First-principles data

compound	symmetry	method	remark	E_form [eV atom⁻¹]
Ni9PdFe2	Cmmm	DFT (PBEsol)	-	-0.04
InAl2Bi3	P3m1	DFT (PBEsol)	-	0.10
SnGeO2	Cmc21	rev-vdW-DF2	-	-1.26
AlNiMnTa	F-43m	DFT-LDA	-	-0.33
Sn4S5Se3	Pm	vdW-DF-cx	doubtful: it includes the strain energy of another functional's geometry	-0.48
TiZrN2	R-3m	r2SCAN meta-GGA	doubtful: it includes the strain energy of another functional's geometry	-1.93
InB3N4	P-6m2	rev-vdW-DF2	-	0.75
HgCu2O4	I41/amd	SevenNet-0 (machine-learned potential)	-	-0.43
HfVS4	Pc	DFT (PBEsol)	doubtful: it includes the strain energy of another functional's geometry	-1.18
CoMgO2	P3m1	DFT (PBE)	not the ground state	-1.65
AlInCO	P63mc	DFT (PBE)	-	-0.61
Hg3Zn3STe5	P3m1	revPBE	-	-0.33
SnSi4Ge5	I-4m2	r2SCAN+rVV10	doubtful: it includes the strain energy of another functional's geometry	0.05
Zr2SrCaO6	P4/mmm	revTPSS	doubtful: it includes the strain energy of another functional's geometry	-3.23
TiZrSi4	F222	DFT (PBE)	doubtful: it includes the strain energy of another functional's geometry	-0.53
Sn2HgCaLi4	R-3m	vdW-DF-cx	-	-0.48